Simulation summary

| formula | space group | theory | theoretical band gap [eV] |
|---|---|---|---|
| cesium strontium bromide CsSrBr3 | Pnma, orthorhombic | HSE06@PBE | 5.5 |